DFT results

At the r²SCAN level, BiGa(BO3)2 (space group C2) shows a magnetic moment per atom of 0.0 μB per atom.

At the r²SCAN level, lithium zirconium telluride (LiZr2Te3) (space group R3m, No. 160) (remark: the magnetic order is undecided) shows a magnetic moment per atom of 0.0 μB per atom.

According to r²SCAN, Br1 Cl1 Cs1 F1 (space group P4mm, No. 99) has a magnetic moment per atom of 0.0 μB per atom.

According to HSE06, cesium copper selenide (CsCu3Se2) (space group P-3m1, No. 164) has a magnetic moment per atom of 0.0 μB per atom.

According to r²SCAN, tin sesquioxide (Sn2O3) (space group R-3, No. 148) has a magnetic moment per atom of 0.0 μB per atom.

At the r2SCAN+U level, F4 Li5 O2 V1 (space group C2/m, No. 12) (remark: the magnetic order is undecided) shows a magnetic moment per atom of 0.0 μB per atom.

According to r²SCAN, calcium hafnium arsenide (CaHf4As5) (space group I4/m, No. 87) has a magnetic moment per atom of 0.0 μB per atom.

According to rev-vdW-DF2, ZrF3 (space group P63/mcm) has a magnetic moment per atom of 0.0 μB per atom.

At the r²SCAN level, yttrium tungsten oxide (Y6WO12) (space group R-3, No. 148) shows a magnetic moment per atom of 0.0 μB per atom.

According to r²SCAN, strontium gallium silicide (SrGaSi) (space group I4_1md, No. 109) has a magnetic moment per atom of 0.0 μB per atom.

At the r²SCAN level, Nb2Al intermetallic (space group I4/mmm, No. 139) shows a magnetic moment per atom of 0.2 μB per atom.

At the r2SCAN+rVV10 level, Cl1 H1 Ir1 Sc1 (space group Cmcm, No. 63) (remark: the magnetic order is undecided) shows a magnetic moment per atom of 0.3 μB per atom.

According to r2SCAN+rVV10, Na2Ba2Po2O (space group I4/mmm) has a magnetic moment per atom of 0.0 μB per atom.

According to r²SCAN, Ca1 Ge2 Mg1 N4 (space group I-4, No. 82) has a magnetic moment per atom of 0.0 μB per atom.

At the r²SCAN level, ScNi2Pd2H4 (space group C2/m) shows a magnetic moment per atom of 0.0 μB per atom.

At the r²SCAN level, Be1 N1 O2 P1 (space group Cc, No. 9) shows a magnetic moment per atom of 0.0 μB per atom.

At the PBEsol level, Sr2Mg17 intermetallic (space group R-3m, No. 166) shows a magnetic moment per atom of 0.0 μB per atom.

According to r²SCAN, LiMg2Ga3 intermetallic (space group P6_3/mmc, No. 194) has a magnetic moment per atom of 0.0 μB per atom.

At the HSE06+D3 level, Al1 O6 Sb2 Sc1 (space group R3, No. 146) shows a magnetic moment per atom of 0.0 μB per atom.

At the r2SCAN+rVV10 level, Bi2 Ge1 I2 (space group R-3m, No. 166) shows a magnetic moment per atom of 0.0 μB per atom.

At the r²SCAN level, LiLa2Mg3 intermetallic (space group P6_3/mmc, No. 194) shows a magnetic moment per atom of 0.0 μB per atom.

At the r²SCAN level, Cd5 K34 O24 Si1 (space group P31m, No. 157) shows a magnetic moment per atom of 0.0 μB per atom.

According to r2SCAN+rVV10, cadmium tin phosphide chalcopyrite has a magnetic moment per atom of 0.0 μB per atom.

According to r²SCAN, Ca2HgGa intermetallic (space group Fm-3m, No. 225) has a magnetic moment per atom of 0.0 μB per atom.

At the HSE06+D3 level, niobium dioxide chloride (NbO2Cl) (space group P2_1/m, No. 11) shows a magnetic moment per atom of 0.0 μB per atom.

According to r²SCAN, Br4 Ge2 I1 Tl1 (space group I4/mcm, No. 140) has a magnetic moment per atom of 0.0 μB per atom.

At the r2SCAN+rVV10 level, sodium cadmium selenide (Na2CdSe2) (space group P-4m2, No. 115) shows a magnetic moment per atom of 0.0 μB per atom.

At the r2SCAN+rVV10 level, Cs3PtGe4 (space group P42/mcm) shows a magnetic moment per atom of 0.0 μB per atom.

According to r2SCAN+D3, As1 Br3 Ca1 Si1 (space group P3m1, No. 156) has a magnetic moment per atom of 0.0 μB per atom.

At the r²SCAN level, Rb2Cu2TiS4 (space group P42/mcm) shows a magnetic moment per atom of 0.0 μB per atom.

At the r2SCAN+rVV10 level, sodium beryllium phosphide (NaBe4P3) (space group P-3m1, No. 164) shows a magnetic moment per atom of 0.0 μB per atom.

According to r²SCAN, BaAgAu intermetallic (space group P-6m2, No. 187) has a magnetic moment per atom of 0.0 μB per atom.